First-principles data

Compound & Symmetry & Case & Method & Remark & Result \\
\hline
gas-phase dissociative ionization e⁻ + tBuNHNH2 → (CH3)3CNNH2 + H⁺ + 2 e⁻ & - & parent molecule: tert-butylhydrazine & PBE0-D3(BJ)//ωB97X-D3(BJ) & - & thermochemical onset at 0 K 16.84 eV \\
silicon (100) surface in the 2×1 reconstruction with one bromine atom at each end of every dimer & - & etch step (*Si)2(*SiBr)SiBr + HF(g) → (*Si)2(*SiBr)SiF + HBr(g) (HF replacing Br), A_cell = 1.18 nm² & r2SCAN+rVV10 & its k-points omit Γ, so the gap may be too wide & theoretical HOMO–LUMO gap of the thin slab before the step, including surface states 1.48 eV; theoretical HOMO–LUMO gap of the thin slab at the transition state, including surface states 1.46 eV; theoretical HOMO–LUMO gap of the thin slab after the step (including surface states, any gaseous product removed) 1.49 eV \\
the gas-phase dissociative ionization e⁻ + GeOI → GeO⁺ + I + 2 e⁻ & - & - & B2GP-PLYP-D3(BJ)//ωB97X-D3(BJ) & not checked against measurements & thermochemical onset at 0 K 11.19 eV \\
cubic CuLi2Sn & F-43m & r2SCAN lattice parameters and atomic positions & PBEsol + Boltzmann transport with a constant relaxation time & the same calculation in r2SCAN missed its lab check on Hall coefficients for a constant mean free path & ordinary low-field Hall coefficient RH at 295 K (negative for electrons) 1.86 ×10⁻¹⁰ m³/C \\
monoclinic HfO2(001), hydroxylated, with 7.6 bridging OH groups per square nanometre & - & etch step *Hf + *OH + HF(g) + H2O(g) → *Hf-F + H2O(g) + H2O(g) (HF turning OH into H2O, with H2O as the proton's relay), 1.06 nm² slab cell & HSE06-D3(BJ)//r2SCAN+rVV10 & not checked against measurements; other bonds change too & most favorable ΔEr among the sites examined, with reactants and products both at infinite separation -0.40 eV \\
amorphous Si3N4, surface groups: 4.3 NH2/nm² + 4.3 NH/nm² & - & reaction [C5H7O2]* + WCl5 → Cl* + [C5H7O2]WCl4 at a full inhibitor layer of acetylacetone (enol) (bound by Hacac + NH2* → C5H7O2* + NH3; 3.4 per nm²), in-plane cell area 1.16 nm² & rev-vdW-DF2//r2SCAN+rVV10 & not checked against measurements; a higher saddle may lie on the way; from a constrained structure, not a true saddle; its edge-sharing tetrahedra may be unusually reactive; one patch of a glass that a learned potential made; the slab has a lower form & ETS − E(separated reactants) 2.53 eV; Ea from the adsorbed state 4.09 eV \\
wurtzite Al0.75Sc0.25N with zirconium substituted on 6.25% of cation sites and a compensating cation-vacancy concentration of 2.08% of cation sites & - & (0001) epitaxial film, +3% biaxial strain, alloy modeled by one Al32Sc12Zr3N48 SQS & DFT (PBEsol) & not checked against measurements & lattice parameter a 3.382 Å; unit-cell dimension along the c axis 4.673 Å \\
H_i near the pseudomorphic Si0.75Ge0.25/Si(001) interface & - & 1.3 Å into the Si from interface 1, bonded to 2 Si at charge +1, bonded to 1 Si at charge -1 & DFT (r2SCAN) & one site in one model; shallow levels aren't counted & stable charge state at the VBM of Si0.75Ge0.25 1 e; stable defect charge state at EF = EC of Si0.75Ge0.25 -1 e \\
reaction MoCpN(CO)* → MoN(CO)* + (Cp)* on Mo(110) & - & - & optB88-vdW//rev-vdW-DF2 & the same calculation in rev-vdW-DF2 missed its lab check; only an estimate, as no saddle converged & transition-state energy relative to the adsorbed reactant 1.59 eV \\
HfCl4 on NH2-functionalized α-cristobalite SiO2(101) (4.9 NH2 per nm²) & - & coverage 0.61 × 10¹⁴ cm⁻², molecular state & CCSD(T)-corrected RPA+rSE//r2SCAN+rVV10 & not checked against measurements; the surface is metastable, as it has a lower form & ΔE_ads (negative means binding) -1.70 eV \\
CO2* → CO* + O* step on an Rh(111) surface pre-dosed with 6.0 CO per nm² & - & slab cell with a surface area of 1.01 nm² & r2SCAN+rVV10//rev-vdW-DF2 & the same calculation in rev-vdW-DF2 missed its lab check on clean surfaces' barriers; the slab's lower magnetic state isn't used & transition-state energy relative to the adsorbed reactant 0.87 eV; activation barrier for the back reaction starting from separately adsorbed products 1.25 eV; TS energy vs. gas-phase reactant 0.41 eV; change in transition-state energy from the clean surface, with both energies relative to the gas 0.26 eV \\
bcc Mo(110) / B32 LiAl(110) junction & - & bottom-up, matched 4:1 in-plane cells, ≤ 0.3% lattice strain, aligned close-packed directions & DFT (r2SCAN) & an idealized interface & interlayer separation at the Mo/LiAl interface, Mo underneath 2.22 Å; smallest Mo–Li spacing between the lower Mo and the upper LiAl 2.77 Å; smallest Mo–Al spacing between the lower Mo and the upper LiAl 2.66 Å \\
antipolar orthorhombic Pbca ZrO2 with a gadolinium cation fraction of 6.25% and a compensating oxygen-vacancy concentration of 1.56% of O sites & - & film constrained in plane to the (111) net of the polar phase, biaxially strained by +2%, own lowest-energy orientation, alloy modeled by one Zr30Gd2O63 SQS & DFT (r2SCAN) & not checked against measurements & shortest pseudocubic lattice parameter 5.121 Å; intermediate-length cell edge in the pseudocubic setting 5.171 Å; longest cell edge in the pseudocubic setting 5.319 Å \\
gaseous tetramethoxygermane (Ge(OMe)4) & - & Ge atom (bonded to 4 O), free molecule & PBEsol ΔSCF on r2SCAN+rVV10 geometries & a 3p hole stands in for the 3d one & Ge 3d5/2 binding energy (referenced to the vacuum level, calibrated to one measured line) 37.31 eV; germanium 3d5/2 core-electron binding energy shift (ΔCEBE) from Ge bonded to 4 H in gaseous GeH4 0.46 eV \\
HN(CH3)2 on Al/Rh-terminated RhAl(110) & - & - & rev-vdW-DF2 & this method missed its lab check & binding energy to the surface (negative if bound) -1.11 eV; formation energy w.r.t. CH4(g) + NH3(g) + H2(g) 0.78 eV \\
amorphous InGaZnO4 & - & Ga atom (bonded to 4 O; 2.30 Å from the defect) at an O vacancy holding two H (charge +2; as one H on metal and a hydroxyl; the missing O was bonded to 3 In; nearest metals In at 2.0 Å, In at 2.1 Å, In at 2.3 Å, Zn at 3.1 Å and In at 3.2 Å) & LAK on r2SCAN geometries & such values missed their lab check; a learned potential made the glass & ⁷¹Ga quadrupolar coupling constant C_Q 16.6 MHz \\
Sn substituting for Ta in amorphous Ta50Si20N30 & - & mean across local environments, one per site & PBEsol on r2SCAN geometries & not checked against measurements; a learned potential made the glass & site-substitution energy against elemental bulk Sn and Ta 2.55 eV \\
monoclinic (P21/c) Hf0.5Zr0.5O2 with Al on 3.12% of the cation sites, Y on 3.12% of the cation sites and compensating vacancies on 1.56% of the O sites & - & stress-free, one quasi-random Hf15Zr15AlYO63 cell & DFT (r2SCAN) & not checked against measurements & direction-averaged optical permittivity 4.62 \\
the gas-phase reaction Ti(CH2tBu)Cl3 → TiCl3 + CH2tBu & - & - & a collision-limit estimate on PBE0-D3(BJ) & not checked against measurements & log₁₀ of the upper-bound high-pressure-limit rate coefficient in s⁻¹ at 200 °C -2.5; log₁₀ of the upper-bound high-pressure-limit rate coefficient in s⁻¹ at 300 °C 1.4; log₁₀ of the upper-bound high-pressure-limit rate coefficient in s⁻¹ at 400 °C 4.1 \\
amorphous In-Ga-Zn-O (In:Ga:Zn = 2:1:2) & - & In atom (bonded to 5 O; to 4 O without the defect; 3.98 Å from the defect) at an O vacancy (charge +2; the missing O was bonded to 1 Ga and 3 Zn; nearest metals Ga at 1.8 Å, Zn at 2.0 Å, Zn at 2.2 Å, Zn at 2.7 Å and In at 3.6 Å) & LAK on r2SCAN geometries & such values missed their lab check, which had only other elements; a learned potential made the glass & ¹¹⁵In quadrupole coupling C_Q (eQV_zz/h) -265 MHz \\
Sc dissolved interstitially in a-SiCN:H with 39% H & - & q = +3, midgap Fermi level, mean over the most stable site in each supercell & HSE06 on r2SCAN geometries & not checked against measurements; the glass is a bond-switching model; the glass settled further in some cells & solution energy referenced to the isolated Sc atom -0.99 eV \\
F_O defect in a-Ga-Zn-O (Ga/Zn = 1/1) & - & on a threefold O site with Ga (1.80, 1.83 Å) and Zn (1.95 Å) neighbors in the defect-free host, Fermi energy at the conduction band edge, with respect to ½F2 and ½O2 & DFT (r2SCAN) & a learned potential made the glass; not checked against measurements; one site in one model; in a larger cell the conduction band may take its electrons & formation energy at charge -1 0.81 eV \\
tetragonal Hf3P & P42/n & - & rev-vdW-DF2 & - & mean atomic volume 18.8 A^3/atom \\
CH3C(C)CH3 on Si-terminated TaSi2(10-12) & - & - & RPBE//rev-vdW-DF2 & the same calculation in rev-vdW-DF2 missed its lab check & reaction energy of formation from gaseous CH4 and gaseous H2 4.23 eV \\
gas-phase reaction ReMe(CO)5 → ReMe(CO)4 + CO & - & - & a collision-limit estimate on ωB97M(2)//PBE0-D3(BJ) & not checked against measurements & log₁₀ of the upper-bound high-pressure-limit rate coefficient in s⁻¹ at 200 °C 0.7; log₁₀ of the upper-bound high-pressure-limit rate coefficient in s⁻¹ at 300 °C 3.9; log₁₀ of the upper-bound high-pressure-limit rate coefficient in s⁻¹ at 400 °C 6.1 \\
m-zirconium(IV) oxide & - & Mn substitutional on Zr & DD-RSH-CAM & a further charge may be stable; this method missed its lab check & lowest thermodynamically stable charge state -2 e \\
amorphous WO3 with 4.1 OH per nm² (a model of tungsten's native oxide) versus amorphous SiO2 with 4.1 OH per nm² & - & initial uptake of HfCl4 after the inhibitor bis(dimethylamino)dimethylsilane (100 Pa; a layer with a one-molecule gap in each cell wherever it stays), precursor at 10 Pa & transition-state theory on HSE06-D3(BJ)//r2SCAN+rVV10 (no better than guessing on published processes) & r2SCAN+rVV10 missed its lab check on sticking probabilities; first steps on ideal surfaces, not a film's selectivity; one patch of a glass that a learned potential made; the slab has a lower form; this approach missed its lab check on selectivity; uptake on SiO2 may be too high; uptake on oxidised W may be too high & orders of magnitude in uptake-rate ratio, oxidized W over SiO2, at 150 °C 0.0; orders of magnitude in uptake-rate ratio, oxidized W over SiO2, at 250 °C 0.4; orders of magnitude in uptake-rate ratio, oxidized W over SiO2, at 350 °C 1.0 \\
gaseous CH3OO & - & name: methylperoxyl radical & ωB97M-V without VV10//ωB97X-D3(BJ) & - & molecular dipole moment 2.75 D \\
unsupported (110) nanosheet comprising 12 cationic layers of t-Hf0.5Zr0.5O2 (P42/nmc) & - & indexing cell: 3.6 × 3.6 × 5.2 Å, cation order: alternating Hf/Zr planes, adsorbates: none & r2SCAN+rVV10 & not checked against measurements; it may have no barrier to the lower form; only metastable & in-plane surface stress τ in the direction of the 5.06 Å cell vector (positive in tension) 2.39 N/m; surface stress σs perpendicular to the 5.06 Å cell vector (negative if compressive) 7.70 N/m; shear surface stress along the 5.06 Å cell edge (absolute value) 0.81 N/m \\
the gas-phase dissociative electron attachment e⁻ + AlMe(OiPr) → AlMe + OiPr⁻ & - & - & PBE0-D3(BJ)//ωB97X-D3(BJ) & not checked against measurements & thermochemical onset at 0 K 1.77 eV \\
Cd-doped, O-deficient tetragonal Hf0.5Zr0.5O2 (P42/nmc) with Cd on 9.38% of cation sites and compensating vacancies on 4.69% of O sites & - & fully relaxed, single Zr15Hf14Cd3O61 SQS & r2SCAN+rVV10 & the tetragonal cell is distorted, and is tetragonal only on average & Bader charge of Cd (average) 1.35 e; Bader charge of Hf (average) 2.73 e; Bader charge of Zr (average) 2.69 e; Bader charge of O (average) -1.35 e \\
cubic LiPt7 & Fm-3m & - & DFT (r2SCAN) & not checked against measurements & electron-phonon coupling constant λ 0.478; electron–phonon transport coupling parameter 0.487; logarithmic average phonon frequency ω_log 11.8 meV \\